Simulation summary

reaction TiF* + H* → Ti* + HF* on Si/Ti-terminated Ti₅Si₃(0001)
functional: r2SCAN+rVV10//rev-vdW-DF2
remark: this method puts whole depositions too far uphill; run without spin, with rev-vdW-DF2's change with spin added; the program warned about an electronic state
reaction energy (each species adsorbed separately): 3.30 eV

SiO₂ on (001)-oriented Si₀.₇₅Ge₀.₂₅ strained to match the silicon lattice, Ge atom (bonded to 3 Si at 2.39 to 2.72 Å and 1 Ge at 2.43 Å; 2.1 Å from the defect's centre; 7.7 Å into the Si0.75Ge0.25 from the other interface) at a Si vacancy (charge -2; 8.9 Å into the Si0.75Ge0.25 from the interface) in a stack
functional: PBEsol ΔSCF on HSE06 geometries
remark: atoms' shifts narrowly missed their lab check; one small model of the interface; the alloy is an ordered stand-in
core-level Ge 2p binding-energy shift (relative to the same atom without the defect): -0.83 eV
initial-state part of the Ge 2p shift (relative to the same atom without the defect): -0.70 eV
final-state (screening) part of the Ge 2p shift (relative to the same atom without the defect): -0.13 eV

alpha-alumina (space group R3̄c), substitutional Ta impurity at the Al site (Ta_Al), charge +1, spin 1/2, about C1 symmetry, nucleus: Ta with 6 O at 1.91 to 2.09 Å, part of the defect and with the most spin
functional: DD-PBE0 on HSE06 geometries
remark: transition-metal guests' couplings missed their lab check; the orbital term is left out, and may be large; the isotropic part lacks core polarization
axial ¹⁸¹Ta hyperfine coupling b (A∥ = a + 2b): -86.7 MHz

NiAl (space group Pm-3m), Cd migration by the vacancy mechanism, on Al's site, paired with a vacancy of Al
functional: PBEsol on r2SCAN geometries
remark: not checked against measurements; an upper bound; activation energies built on it missed their lab check
migration barrier (in all three dimensions): 2.16 eV
top of the highest hop in which the guest moves (above the lowest guest-vacancy pair): 1.85 eV

C_N in the a-HfO₂/a-SiO₂ stack between TiN(001) contacts with 1.7 excess O per nm², in the electrode's outer plane at interface 1 (with the amorphous HfO2), at a site bonded to 5 Ti, 8.6×10¹³ per cm²
functional: HSE06
remark: one site in one model; not checked against measurements
formation energy at the electrode's Fermi level (against graphite and N2 molecules): 2.00 eV

amorphous InGaZnO4 (cooled at 3 K/ps), O atom (bonded to 2 In and 1 Ga; 3.73 Å from the defect) at an O vacancy (charge +2; the missing O was bonded to 1 Ga and 2 Zn; nearest metals Zn at 2.2 Å, Ga at 2.7 Å, Zn at 2.8 Å, Zn at 3.0 Å and Ga at 3.5 Å)
functional: LAK on r2SCAN geometries
remark: such values missed their lab check; a learned potential made the glass; includes a lasting rearrangement of the glass
quadrupole coupling C_Q of ¹⁷O: 4.02 MHz

zinc-blende aluminum antimonide, interstitial Fe (Feᵢ), 1 × 10^20 defects per cm^3, each with charge +1 and 3 unpaired electrons, no phonon scattering by free carriers
functional: r2SCAN + T-matrix and Boltzmann transport
remark: this method missed its lab check on dopants that give free carriers; the defect's scattering is probably a little low; leaves out scattering by the defect's spin or reorientation
mean phonon-defect scattering rate (0.5 THz): 0.042 ns⁻¹
mean phonon-defect scattering rate (1 THz): 1.3 ns⁻¹
mean phonon-defect scattering rate (1.5 THz): 45 ns⁻¹
mean phonon-defect scattering rate (2 THz): 38 ns⁻¹
mean phonon-defect scattering rate (3 THz): 27 ns⁻¹

H interstitial in amorphous In-Ga-Zn-O (In:Ga:Zn = 1:1:2), N = 162 atoms, sample 6
functional: HSE06 + transition-state theory with r2SCAN prefactors
remark: a learned potential made the glass; the activation energy is too high, to judge by measurements
log10 of the defect's diffusivity in cm²/s (charge +1, at 100 °C): -16.9
log10 of the defect's diffusivity in cm²/s (charge +1, at 200 °C): -13.7
log10 of the defect's diffusivity in cm²/s (charge +1, at 300 °C): -11.6
log10 of the defect's diffusivity in cm²/s (charge +1, at 400 °C): -10.2

initially clean asymmetric-dimer Ge(100)-p(2×2) with Br added to a coverage of 1.6 × 10¹⁴ atoms/cm², recoil ejection of Br from the surface, one trajectory with 3.845 eV imparted along the outward normal to the topmost atom, Br, held to the surface by 1 Br-Ge bond, 1.28 nm² surface cell at 0 K
functional: r2SCAN molecular dynamics
magnetic moment within the Br's atomic spheres (at 17.36 fs): 0.00 μB
magnetic moment within the Br's atomic spheres (at 38.43 fs): 0.00 μB
magnetic moment within the Br's atomic spheres (at 64.27 fs): 0.00 μB
magnetic moment within the Br's atomic spheres (at 91.04 fs): 0.00 μB
magnetic moment within the Br's atomic spheres (at 133.04 fs): 0.42 μB

baddeleyite-type hafnium oxide, substitutional Y impurity at the Hf site neighboring a substitutional Al impurity at the Hf site (Y_Hf–Al_Hf), charge -1, spin 1/2, about C1 symmetry, nucleus: O with 3 Hf at 2.04 to 2.13 Å, 4.9 Å from the atom with the most spin
functional: HSE06
remark: this charge is never the stable one
principal ¹⁷O hyperfine value (smallest in size): -0.53 MHz
principal ¹⁷O hyperfine value (middle in size): -0.63 MHz
principal ¹⁷O hyperfine value (largest in size): -7.93 MHz
core-polarization part of the isotropic ¹⁷O hyperfine coupling: 1.88 MHz

O₂ adsorbed on the (101̄5) surface of Ru precovered with 1.2 chd per nm², 1.69 nm² cell, chd: 1,3-cyclohexadiene
functional: rev-vdW-DF2
remark: this method missed its lab check on clean surfaces; an adsorbed state may be short-lived; it may split as it lands
adsorption energy (negative if bound): -2.73 eV

zinc-blende GaP (space group F-43m), Ag on Ga's site, net spin 1 μB at charge -1 and 0 μB at charge -2
functional: HISS
remark: this method missed its lab check
transition level above valence band (-1/-2): 0.97 eV
transition level below conduction band (-1/-2): 1.57 eV

W (tungsten) (space group Im3̄m), randomly distributed Ge_W substitutional defects, c = 12.0/100 per lattice site
functional: LDA on PBEsol geometries
density of states at the Fermi level: 0.47 states/(eV atom)

diamond cubic silicon, interstitial H neighboring substitutional S (Hᵢ–S_Si), charge 0, spin 1/2, about C3v symmetry, nucleus: S with 3 Si at 2.33 to 2.34 Å, part of the defect, 2.33 Å from the atom with the most spin
functional: r2SCAN on HSE06 geometries
remark: the cell is far too small for this state; the isotropic part lacks core polarization
isotropic ³³S hyperfine coupling a: 160 MHz
axial ³³S hyperfine coupling b (A∥ = a + 2b): 2.99 MHz

TiC (titanium carbide) (space group Fm3̄m), vacancy-mediated Ir diffusion, Ti-site substitutional–vacancy pair, vacancy also on the Ti site
functional: r²SCAN
remark: not checked against measurements
solute-vacancy binding energy (positive if they attract): 0.82 eV

layered hexagonal (held flat) Al0.67Sc0.33N with Zn on 4.17% of the cation sites and O on 4.17% of the anion sites, stress-free, one quasi-random Al30Sc16Zn2N46O2 cell
functional: HSE06 on r2SCAN+rVV10 geometries
remark: not checked against measurements
energy relative to the wurtzite phase: 82.1 meV per formula unit

clean wurtzite ZnO(101̄0) surface, reaction AlMe2(OiPr) → AlMe(OiPr)* + Me* (dissociative adsorption), 1.34 nm² surface cell
functional: ωB97M-V//r2SCAN+rVV10
remark: r2SCAN+rVV10 missed its lab check on barriers
activation barrier (from the adsorbed state): 0.22 eV
transition-state energy (relative to the separated reactants): -3.07 eV
reverse barrier: 0.63 eV

fifth transition state in the aqueous cleavage of the Si-N bond of Si(NH2)2(OH)-NHSiH3 (a cluster model of silicon nitride) by acid hydrolysis with H3O⁺, 6 further explicit waters, etchant at 1 mol/L, associative path; at this point: H transfer
functional: B3LYP-D4/C-PCM
Si-N distance (bond to the leaving group): 1.806 Å
magnitude of the imaginary frequency: 834 cm-1

TaC (space group Fm-3m), K migration by the vacancy mechanism, on Ta's site, paired with a vacancy of Ta
functional: PBEsol on r2SCAN geometries
remark: not checked against measurements; activation energies built on it missed their lab check
migration barrier (in all three dimensions): 5.54 eV
top of the highest hop in which the guest moves (above the lowest guest-vacancy pair): 3.10 eV

the gas-phase protolysis MnCp2 + HCl → MnCpCl + CpH
functional: ωB97M-V//ωB97X-D3(BJ)
remark: this method missed its lab check on transition metals' reaction enthalpies; a ground state's spin is unsure
reaction enthalpy at 298 K: -48.9 kJ/mol
Gibbs energy of reaction at 100 °C and 1 bar: -55.8 kJ/mol
Gibbs energy of reaction at 200 °C and 1 bar: -58.0 kJ/mol
Gibbs energy of reaction at 300 °C and 1 bar: -60.1 kJ/mol
Gibbs energy of reaction at 400 °C and 1 bar: -62.1 kJ/mol

antipolar orthorhombic (Pbca) Hf0.25Zr0.75O2 with Y on 6.25% of the cation sites and compensating vacancies on 1.56% of the O sites, stress-free, one quasi-random Zr23Hf7Y2O63 cell
functional: r2SCAN+rVV10
effective coordination number of Y: 6.4
mean bond length of Y: 2.257 Å
effective coordination number of Zr: 6.7
mean bond length of Zr: 2.148 Å
effective coordination number of Hf: 6.7
mean bond length of Hf: 2.130 Å

O/Mo(110) (2×1), θ = 0.5 ML, threefold-hollow adsorption, one impact of a neutral 50 eV Ar atom, normal incidence, aimed 0.1 Å from the highest atom (O), path passing 0.10 Å from O 1.1 Å above the top and 1.65 Å from Mo at the top, slab at 0 K, depth below the host's highest atom (negative above)
functional: r2SCAN molecular dynamics
remark: one trajectory, not a mean
gain in potential energy (at 633.6 fs): 13.49 eV

S substituting for Al at the Σ5 (310)[001] symmetric tilt grain boundary in θ-CuAl2, 1.1 solute atoms per nm²
functional: PBEsol
remark: not checked against measurements; may include another fault beside the boundary
segregation energy from the same sort of site in bulk CuAl2 (negative if bound) (most stable site): -1.05 eV

Pt (space group Fm-3m), A step (close-packed, with a square microfacet) on the (111) surface, unreconstructed, one layer high, from the vicinal (223) surface with terraces 11.2 Å wide
functional: r2SCAN+rVV10 on rescaled PBEsol geometries
remark: such dipoles came out smaller than the few measured ones
step dipole moment per period (positive if it lowers the work function): 0.087 D